an adlayer of atomic P on Al/Co-terminated CoAl(110), 0.91 nm² cell by rev-vdW-DF2 (remark: not checked against measurements; lies above a mixture of thinner and denser layers in rev-vdW-DF2) => average formation energy per adsorbate at a coverage of 14.3 nm⁻², relative to gas-phase PH₃ and H₂ -0.92 eV
bare Mo(110) slab, inhibitor layer of 3-hexyne (bound by hexyne → C6H9* + ½ H2), 1.54 nm² supercell by RPBE//r2SCAN+rVV10 (remark: r2SCAN+rVV10 missed its lab check on layers' densities and losses) => stepwise reaction energy per added molecule for a coverage increase from 0 to 0.7 molecules/nm² -2.05 eV, stepwise reaction energy per added molecule for a coverage increase from 0.7 to 1.3 molecules/nm² -1.98 eV, stepwise reaction energy per added molecule for a coverage increase from 1.3 to 2 molecules/nm² -1.49 eV, stepwise reaction energy per added molecule for a coverage increase from 2 to 2.6 molecules/nm² -1.37 eV, stepwise reaction energy per added molecule for a coverage increase from 2.6 to 3.3 molecules/nm² 0.88 eV, stepwise reaction energy per added molecule for a coverage increase from 3.3 to 3.9 molecules/nm² 1.42 eV
amorphous InGaZnO₄ quenched at 270 K/ps, O atom (bonded to 2 In and 1 Ga; 2.74 Å from the defect) at an O vacancy (charge 0; the missing O was bonded to 2 In and 1 Ga; nearest metals Ga at 1.6 Å, In at 1.7 Å, In at 2.5 Å, In at 3.5 Å and In at 3.5 Å) by r2SCAN (remark: not checked against measurements; a learned potential made the glass; with the core hole its sign may differ) => initial-state O 1s binding energy relative to the average for oxygen in the defect-free film -0.18 eV, O 1s binding energy shift in the initial-state approximation, relative to the same atom without the defect 0.13 eV
antipolar orthorhombic (Pbca) ZrO2 with Y on 6.25% of the cation sites and Ta on 6.25% of the cation sites, clamped to the polar phase's (001) plane at +2% biaxial strain, in its own lowest orientation, one quasi-random Zr28Y2Ta2O64 cell by HSE06 on r2SCAN+rVV10 geometries (remark: not checked against measurements) => highest occupied energy level vs. that of the ferroelectric Pca2_1 film, aligned on the anions -0.08 eV, ΔEC relative to the polar Pca21 film (aligned at the anions) -0.23 eV
β-Si₃N₄(0001) surface with 6.0 OH groups and 6.0 NH groups per nm², etch step (*N)2(*NH)Si(OH) + H2O(g) → (*N)2Si(OH)2···*NH2 (H2O adding across the Si-N back bond (to *NH), with a neighbouring group of the surface as the proton's relay), 1.50 nm² surface cell by HSE06-D3(BJ)//r2SCAN+rVV10 with a ωB97M-V cluster correction (remark: not checked against measurements; the surface is metastable, as it has a lower form) => E_ads of the reactant (negative if bound) -0.58 eV, ΔE_rxn from isolated reactants to product 0.99 eV
isolated neutral Re–Hg diatomic system, lowest electronic state obtained, classical binary collision, repulsive part of the potential only, energy in the centre-of-mass frame by scalar-relativistic MP2 (remark: not checked against measurements; less sure, as one determinant describes the pair poorly) => transport cross section at 100 eV 5.82 Å², transport cross section at 300 eV 3.81 Å²
α-cristobalite SiO₂(101) (initially 4.9 F/nm²) after 1.2 (O → 2 F) exchanges per nm², removal of one surface atom as SiF4(g), 1.63 nm² surface cell by HSE06//r2SCAN+rVV10 (remark: not checked against measurements; an upper bound) => lowest-energy removal cost among the sites examined, any ligands taken off the surface 1.80 eV
amorphous phase of In-Ga-Zn-O with 3:1:2 cation stoichiometry, Zn atom (bonded to 4 O at 1.98 to 2.14 Å), quenched sample no. 3, free of defects by HSE06 on r2SCAN geometries (remark: such values missed their lab check; a learned potential made the glass) => ⁶⁷Zn quadrupole coupling constant (C_Q) 31.3 MHz
SiH₃(ads) → SiH₂(ads) + H(ads) on CoSi(100) with mixed Co/Si termination by rev-vdW-DF2 => Si-H separation at the saddle point for the dissociating bond 2.28 Å, abs(ν_imag) at the TS, rigid slab 234 cm⁻¹, transition-state net Bader charge of the adsorbate -0.02 e, E_ZPE(TS) − E_ZPE(IS) -0.09 eV
chlorinated monoclinic HfO2(-111), with 2.3 terminal Cl and 6.9 bridging Cl per nm², recoil ejection of Cl from the surface, outward normal impulse on the chlorine atom, bound to the surface via 2 hafnium neighbors and recessed 0.69 Å from the highest atom, 1.31 nm² simulation cell at 0 K by RPBE on r2SCAN geometries (remark: not checked against measurements) => unrelaxed removal energy of neutral Cl (all atoms fixed) 4.69 eV
gas-phase dissociation Mo(NtBu)2Me → Mo(NtBu)2 + CH3 by ωB97M-V//ωB97X-D3(BJ) (remark: not checked against measurements; a ground state's spin is unsure) => D_0 2.96 eV
FeSi-type RuSi (space group P2₁3), Cu in an interstitial position by DD-RSH-CAM (remark: a lower state may be missing; a further charge may be stable; this method missed its lab check) => max. stable charge state q 1 e, lowest stable charge state 0.00 e
antipolar orthorhombic ZrO₂ (Pbca) with 3.12 cat.% La, 3.12 cat.% Al and charge-compensating oxygen vacancies (1.56% of O sites), fully relaxed Zr₃₀LaAlO₆₃ supercell, one special quasi-random structure by r2SCAN+rVV10 (remark: not checked against measurements) => shortest lattice parameter of the pseudocubic cell 5.033 Å, intermediate pseudocubic lattice parameter 5.091 Å, largest of the three pseudocubic cell lengths 5.252 Å
the reaction CNH2* → NH2* + C* on Si-terminated tetragonal MoSi2(112) by harmonic transition-state theory on rev-vdW-DF2 (remark: this method missed its lab check on barriers; the surface itself rearranges) => log10 of the backward rate constant in site⁻¹ s⁻¹ at 300 °C and unit coverages -0.1
metal-ferroelectric-metal stack of (001)-oriented P4mm KNbO₃ and Ag(001) electrodes at zero bias, 17 cation planes thick, ending in KO, fcc Ag strained to fit the film, abrupt single-domain model, at the interface that the polarization points toward by r2SCAN+rVV10 (remark: not checked against measurements) => areal density of contacts between oxygen in the film and silver in the electrode 6.3 per nm², closest O(film)···Ag(electrode) contact 2.32 Å, ⟨d⟩ of O(film)–Ag(electrode) contacts 2.32 Å, areal density of contacts between potassium in the film and silver in the electrode 31.7 per nm², closest K(film)···Ag(electrode) contact 2.95 Å, ⟨d⟩ of K(film)–Ag(electrode) contacts 3.57 Å
hexagonal Ba₃CrN₃ (space group P6₃/m), crystal structure from r2SCAN by HSE06 + Boltzmann transport with a constant mean free path (remark: the same calculation in r2SCAN missed its lab check; the structure isn't fully relaxed; so anisotropic that a polycrystal's value can lie far from the mean; numerically unsure, as it hardly conducts in one direction) => effective carrier density derived from the magnitude of the averaged Hall coefficient at 295 K 0.0334 ×10²² cm⁻³